When InFeO2F2 (I4_1md) is calculated with DFT-HSE06, the computed least direct gap is 3.58 eV.

We ran r2SCAN+DMFT at 600 K with a fixed double counting on CoTe (C2/m) (double counting: fixed, bands: r2scan, kelvin: 600) and found that its magnetic ions' share of the states at the poorer edge of the gap by DMFT, taken as 0 if there is no gap or a wide band sets it is 0.00 %.

We ran the RPA on the bulk modulus (on r2SCAN's orbitals) on ReWC2 (P-6m2) and found that its bulk modulus by the RPA is 411 GPa.

When Ti2Sc2O7 (C2/m) is calculated with DFT-r2SCAN, the volume is 12 Å³ per atom.

When SnNi3O5 (P2_1/c) is calculated with r2SCAN+U+rVV10, the energy of formation is -1.4 eV per atom.

When RuCo4Y4CaC5 (P4_2/m) is calculated with DFT-r2SCAN, the net moment is 0.0 μB per atom.

We ran DFT-r2SCAN on Re3FeB4 (P-6m2) and found that its computed band gap is 0.0 eV.

We ran r2SCAN+rVV10 on SnZrHfO6 (P2_1/c) and found that its energy of formation is -3.2 eV per atom.

When Sn3Ta2Hf (Amm2) is calculated with DFT-r2SCAN, the net moment is 0.0 μB per atom.

We ran r2SCAN+U on TiCrCaSrO6 (Pc) (gap: own, wavelength: 589, thickness: 500) and found that its computed height of the onset of absorption above the band gap is 0.24 eV, its computed Kane energy of the transition across the least direct gap is 0.00 eV, its refractive index at 589 nm is 2.71 and its birefringence at 589 nm is 0.290.

When MoW2O7 (P1) is calculated with r2SCAN+U+rVV10, the largest atomic moment is 1.69 μB, the magnetisation is 0.00 T and the lead of parallel spins over the best other order is -4 meV per magnetic atom.

When PdFe2Sb6 (Pnnm) (u: 6.1, double counting: fixed, kelvin: 600) is calculated with PBEsol+DMFT at 600 K with U = 6.1 eV and a fixed double counting, paramagnetic, the paramagnet's gap by DMFT is 0.0 eV, the mass enhancement by DMFT is 2.20, the electronic heat capacity coefficient γ by DMFT, per formula unit is 34.3 mJ/(mol K²), the paramagnet's largest lasting local moment along one axis by DMFT is 0.70 μB and the largest instantaneous local moment along one axis by DMFT is 1.77 μB.

We ran r2SCAN+U+rVV10 on NiZnSb2O5 (P-1) and found that its largest atomic moment is 1.70 μB and its magnetisation is 0.00 T.

We ran DFT-r2SCAN on AlFe3Mn (P2_1/c) and found that its net moment is 2.2 μB per atom.

When WFeSrBaO6 (Cm) is calculated with r2SCAN+U, the energy of formation is -2.7 eV per atom.

We ran r2SCAN+rVV10 on ScAuPbO5 (P2_12_12_1) (non-spin-polarized) and found that its energy of formation is -1.7 eV per atom.